First-principles data

r2SCAN predicts that orthorhombic lithium nitridoferrate(II) in Immm has a ΔE<sub>f</sub> of -0.35 eV per atom.
r2SCAN predicts that NaAlF4 in Pnma has a ρ of 3.00 g cm⁻³, an energy relative to the most stable decomposition products of 41 meV/atom and an energy of cohesion of 4.94 eV per atom.
r2SCAN+rVV10 predicts that cubic thallium(I) hexafluorosilicate in Fm-3m has a shear modulus of 7 GPa and an E of 18 GPa.
isotropic Eliashberg theory in PBEsol predicts that L12 Mg3In in Pm-3m has a superconducting transition temperature from isotropic Eliashberg theory of 0.1 K. When it is measured, the superconducting temperature is 2.2 K (AuCu3 type).
r2SCAN+rVV10 gives LiCrTe2 in P-3m1 a conduction-band density of states effective mass of 4.08 mₑ, a minimum directional electron effective mass of 0.74 mₑ, an effective electron mass m<sub>n</sub>* in the direction of largest mass of 4.44 mₑ, a CB to CB+1 separation ΔE at the CBM k-point of 0.59 eV, a hole DOS mass of 2.20 mₑ and a hole effective mass in the lightest direction of 0.29 mₑ.
r2SCAN gives ScAlO3 in P63cm a calculated minimum direct band gap of 5.27 eV.
r2SCAN gives rhombohedral K<sub>4</sub>PtTe<sub>2</sub> in R-3m an ε<sub>∞</sub> of 4.03.
HSE06 gives monoclinic Ba<sub>4</sub>GeTe<sub>2</sub> in Cc a calculated band gap of 0.86 eV.
r2SCAN+rVV10 gives SnBrCl in Pnma a ρ of 4.36 g cm⁻³ and an energy of cohesion of 3.10 eV per atom.
PBEsol with the coupling to phonons predicts that LiRu2Rh2 in R-3m has a Sommerfeld coefficient of 10.58 mJ/(mol K²).
r2SCAN, from the Fermi surface predicts that trigonal NiAlSi<sub>2</sub> in P3m1 has an average plasma frequency of 4.18 eV.
r2SCAN+rVV10 predicts that TaNbTe2I2 in Cm has a ρ of 7.47 g cm⁻³, an energy relative to the most stable decomposition products of 26 meV/atom and an energy of cohesion of 4.37 eV per atom.